r2SCAN-D4//ωB97X-D3(BJ) predicts that the gas-phase ion-pair formation e⁻ + Me2S2 → CH3SS⁻ + CH3⁺ + e⁻ (parent molecule: dimethyl disulfide) (remark: not checked against measurements) has a minimum energy thermochemically required for the reaction at 0 K of 10.79 eV.
r2SCAN gives Cl trapped at a vacancy of Ni in NiSi [Pnma] (Cl next to 5 Ni and 1 Si, one Si atom moved from its own site to a site of Ni) (remark: rough, from a coarse k-mesh) a defect relaxation volume of 13.2 Å3.
RPBE//r2SCAN+rVV10 gives the etch reaction HfF4(s) + 2 HNMe2(g) → HfF2(NMe2)2(g) + 2 HF(g) of bulk HfF4 crystal [C2/c] (remark: only r2SCAN+rVV10 has a lab check's verdict) an overall reaction energy, normalised to the number of atoms removed of 2.92 eV.
r2SCAN on r2SCAN+rVV10 geometries gives a surface Ir atom (bonded to 9 Ir, and to O of the adsorbate; level with the adsorbate-free surface's top heavy atom) beside intact adsorbed COS on clean Ir(111) (coverage 0.98 per nm²) (remark: at best metastable, as a reacted form is lower) a Bader atomic charge q(Ir) in the electronic ground state of 0.13 e and an atoms-in-molecules (AIM) charge on Ir with the core vacancy present and its charge counted of -0.03 e.
r2SCAN gives a Zn atom (bonded to 4 O; 3.18 Å from the defect) at interstitial H (charge +1; as a hydroxyl; nearest metals Zn at 2.3 Å, Zn at 2.4 Å, Zn at 2.5 Å, Zn at 2.7 Å and Zn at 2.7 Å) in amorphous Ga-Zn oxide (Ga:Zn = 1:5) (remark: not checked against measurements; a learned potential made the glass; includes a lasting rearrangement of the glass; without the cell's charged background, about 0.2 eV higher per unit of positive charge; with the core hole its sign may differ) a Zn 1s XPS binding energy shift (initial-state approximation) referenced to the mean of all Zn sites in the defect-free film of 0.07 eV and a defect-induced initial-state shift in the Zn 1s binding energy of the same atom of -0.04 eV.
DD-r2SCAN gives the (N_Si + V_Si) complex in diamond cubic silicon (net spin 1 μB at charge 0 and 0 μB at charge -1) (remark: the spin is unsure; a lower electronic state was found; such values missed their lab check) an emission linewidth at 0 K for hole capture by the -1 charge state of 0.09 eV.
PBEsol ΔSCF on r2SCAN+rVV10 geometries gives a B atom (in B2H6; bonded to 3 H, and to N of the surface) of reacted B2H6 (rearranged) on amorphous Si3N4 with areal densities of 4.3 × 10¹⁴ NH2/cm² and 4.3 × 10¹⁴ NH/cm² (coverage 0.86 per nm²) (remark: not checked against measurements; one small patch, and a learned potential made the glass; the surface is metastable, as it has a lower form; other products may be lower) a B 1s XPS chemical shift referenced to the B atom bonded to B and 4 H in the free B2H6 molecule of -3.51 eV.
ωB97M-V//r2SCAN+rVV10 predicts that the reaction Hf* + 4 F* + 3 Hhfac(g) → Hf vacancy + HfF(hfac)3(g) + 3 HF(g) at a top Hf atom (originally bonded to 6 F) on HfF4 (amorphous) (1.39 nm² cell) (remark: r2SCAN+rVV10 missed its lab check on which materials etch; one site of one small amorphous model) has an overall reaction energy, normalised to the number of atoms removed of 2.29 eV.